Ni-decorated Σ3(112)/[11̄0] STGB in fcc-Rh, on Rh sites, solute coverage 2.83 atoms/nm² / r2SCAN (remark: the functionals differ on the solute's moment) / magnetic moment of the Ni impurity 0.80 μB
HfZrO₄ (Pc, #7), V_O–Si_Hf complex, C1-symmetry defect of charge -2 at a 3-fold coordinated oxygen site, polar orthorhombic structure with alternating (001) layers of hafnium and zirconium / r2SCAN / interatomic distance d_Si–O from the defect Si, averaged over 2 adjacent O atoms 1.733 Å / net spin magnetic moment 0 μB
clean strained Si(001)-(2×1), ε_∥ = +3.0%, neutral Bi atom on Si's site, 2.51 nm² surface cell / RPBE//r2SCAN+rVV10 (remark: r2SCAN+rVV10 missed its lab check; a bare dimer is flat rather than buckled in some state; a structure isn't fully relaxed; includes a rearrangement of the surface; on this stretched face a flat dimer may be lower; the reference has a trapped carrier, so it depends on that one's depth) / ΔE_seg (L9 → L3, sub-dimer-row site), <0 favourable -0.11 eV
amorphous HfO₂ surface with OH at an areal density of 6.7 nm⁻², C atom (in C9H17N2Zr; bonded to 3 H and N; C-N 1.47 Å) of the adsorbed product of the step O-H* + ZrCp(NMe2)3 → O-Zr(C5H5)(NMe2)2* + HNMe2, surface coverage 0.84 nm⁻² / r2SCAN ΔSCF on r2SCAN+rVV10 geometries (remark: not checked against measurements; one small patch, and a learned potential made the glass; the product may have lower forms) / shift in C 1s binding energy from that of C bonded to 3 H and N in tris(dimethylamido)cyclopentadienylzirconium vapour -0.73 eV / initial-state part of the C 1s shift (relative to C bonded to 3 H and N in gaseous ZrCp(NMe2)3) 0.41 eV / C 1s CLS, final-state part, vs. C bonded to 3 H and N in ZrCp(NMe2)3(g) -1.14 eV
amorphous In-Ga-Zn-O (In:Ga:Zn = 3:2:1), O atom (neighbours Zn at 1.89 Å (which has 4 O), In at 2.02 Å (4 O), In at 2.11 Å (5 O); 3.56 Å from the defect) at an O vacancy holding one H (charge +1; as H on metal; the missing O was bonded to 1 In, 2 Ga and 1 Zn; nearest metals Ga at 1.8 Å, In at 2.0 Å, Ga at 2.6 Å, Zn at 3.1 Å and Ga at 3.2 Å) / r2SCAN (remark: such values missed their lab check; a learned potential made the glass) / ¹⁷O quadrupole coupling constant (C_Q) 4.31 MHz / asymmetry parameter of the nuclear quadrupole interaction 0.68
zincite (ZnO), Na_Zn–Al_Zn complex, charge 0, C1 symmetry, local vibrational mode: the 6th highest of 7, in a phonon gap / r2SCAN / fraction of the mode's kinetic energy localized on the defect's Al atom 0.28 / mode kinetic energy fraction on O at 1.79 Å from the defect Al atom (higher value of 2 such neighbors) 0.15 / fractional contribution to the mode's kinetic energy from the smaller contributor of 2 oxygen atoms 1.79 Å from the defect's aluminum 0.12 / kinetic energy fraction of the mode localized on a Zn atom near the defect 0.07 / kinetic energy fraction of the mode localized on a Na atom near the defect 0.06 / mode kinetic energy fraction on O at 1.80 Å from the defect's Al 0.05
4H-SiC (P6₃mc, #186), Si-site vanadium adjacent to C-site Cl, on the quasi-cubic site of C and the quasi-cubic site of Si, net spin 1 μB at charge +3 and 2 μB at charge +2 / r2SCAN / configuration coordinate displacement ΔQ for the +3/+2 transition 1.28 amu^½ Å / maximum displacement of any atom between the q = +3 and q = +2 geometries 0.16 Å
P at the Cu(001)/TiN(001) coincidence interface, substituting on the most compressed Cu site, one solute atom per 0.83 nm², matched at 13:9 surface cells, rotated by 33.7°, TiN strained by 1.5% and 1.5% / r2SCAN (remark: not checked against measurements; an idealized interface, with no sites tried inside the TiN) / segregation energy relative to a substitutional site in bulk Cu (negative = favorable segregation) -0.37 eV